Ba2MnB2O6 (C2/m), spins alternating (001) planes by r2SCAN => maximum site-projected spin moment 4.555 Bohr magnetons, total energy relative to the ferromagnetically initialized calculation -0.70 meV per Mn atom
rhombohedral SrLa2RuO6 (R-3, no. 148) by HSE06 => maximum site-projected spin moment 1.636 Bohr magnetons
CdGd3O (R-3m), -3% uniaxial strain along [0001], other dimensions held by PBEsol => maximum site-projected spin moment 6.932 Bohr magnetons, elastic strain energy 8.794 meV per atom, σ (uniaxial, tension positive) -4.488 GPa
L12-ordered Fe3Pt, uniaxially strained by +4.5% along [110] by r2SCAN+SOC => maximum site-projected spin moment 3.078 Bohr magnetons, maximum absolute site-resolved orbital moment m_orb 0.096 Bohr magnetons [measured: unstrained Fe3Pt (Cu3Au type, Pm-3m): ordered moment 2.7 μB (for Fe, 4.2 K, atomically ordered)]
rhombohedral Y3VO6 (R3, no. 146) by r2SCAN => maximum site-projected spin moment 1.664 Bohr magnetons
triclinic AgFeClBr3 (P1, no. 1) by HSE06 => maximum site-projected spin moment 3.939 Bohr magnetons
tetragonal Ba2NiN2 (I4/mmm, no. 139) by HSE06 => maximum site-projected spin moment 1.182 Bohr magnetons
orthorhombic PtNO2F6 (Cmmm, no. 65), uniaxially strained by -1.6% along [010] by HSE06+D3(BJ) => maximum site-projected spin moment 0.570 Bohr magnetons
hexagonal Gd5Pb3C (P-6c2, no. 188) by PBE+U => maximum site-projected spin moment 7.110 Bohr magnetons
IrPO2F6 (Cmmm) by LDA => maximum site-projected spin moment 1.138 Bohr magnetons
CrNb2CN2 (I4/mmm) by HISS => maximum site-projected spin moment 2.571 Bohr magnetons
cubic LaNi7O12 (Im-3, no. 204) by r2SCAN => maximum site-projected spin moment 0.968 Bohr magnetons
C14H10Cl4FeO2S7 (P-1) by r2SCAN+D3(BJ)+SOC => maximum site-projected spin moment 3.893 Bohr magnetons, maximum absolute site-resolved orbital moment m_orb 0.025 Bohr magnetons
tetragonal ordered Cd0.5Hg0.5MnS2 (I-42m, no. 121) by PBEsol => maximum site-projected spin moment 4.145 Bohr magnetons
trigonal Eu2H3Cl (P-3m1, no. 164) by PBEsol => maximum site-projected spin moment 6.638 Bohr magnetons
orthorhombic CdCoF5 (Immm, no. 71), AFM, alternating (110) planes by N12 => maximum site-projected spin moment 2.947 Bohr magnetons, energy relative to the ferromagnetically initialized state -24.70 meV per Co atom
USb (Fm-3m) by PBEsol => maximum site-projected spin moment 2.238 Bohr magnetons [measured: ordered moment 2.82 μB (NaCl type, for U, extrapolated to 0 K, neutron diffraction)]
KRbU2O6 (Fm-3m) by HLE16 => maximum site-projected spin moment 1.401 Bohr magnetons, median optical transition energy E_med 4.279 eV
orthorhombic FrRbMnF5 (Pmmm, no. 47) by r2SCAN+rVV10 => maximum site-projected spin moment 3.405 Bohr magnetons
CuAgBiF8 (Cm), -2.25% uniaxial strain along [100] by r2SCAN => maximum site-projected spin moment 0.772 Bohr magnetons
K3MnO4 (I-42m) by PBEsol+U => maximum site-projected spin moment 1.891 Bohr magnetons
orthorhombic ZrCrSb (Pnma, no. 62) by AM05 => maximum site-projected spin moment 2.410 Bohr magnetons
monoclinic V2Bi5O12 (C2/m, no. 12), ferromagnetic order by PBEsol => maximum site-projected spin moment 0.379 Bohr magnetons
trigonal Sn2VMo2Se10 (P-3m1, no. 164) by HSE06 => maximum site-projected spin moment 1.475 Bohr magnetons
tetragonal PuO2 (plutonia) (I41/amd, no. 141) by SCAN+rVV10 => maximum site-projected spin moment 4.124 Bohr magnetons
CuP2MoSe6 (C2) by r2SCAN+rVV10 => maximum site-projected spin moment 2.329 Bohr magnetons
Cd5CrNi2O8 (P4/mmm) by HSEsol => maximum site-projected spin moment 2.656 Bohr magnetons
tetragonal MnPd5Bi (P4/mmm, no. 123), spiral order, spins rotating in 120° steps by PBEsol => maximum site-projected spin moment 3.888 Bohr magnetons
trigonal BaTaRhO6 (P312, no. 149) by SCAN+rVV10 => maximum site-projected spin moment 1.057 Bohr magnetons
rhombohedral CoSnO3 (cobalt metastannate) (R-3, no. 148), uniaxially strained by -3% along [0001] by TPSS => maximum site-projected spin moment 2.620 Bohr magnetons
RbMgCrCl6 (P312), spins ferromagnetic by PBEsol => maximum site-projected spin moment 2.825 Bohr magnetons
monoclinic C12H24MnN6O2S4 (P21/c, no. 14), at 2 gigapascals by HSE06+D3(BJ) => maximum site-projected spin moment 4.546 Bohr magnetons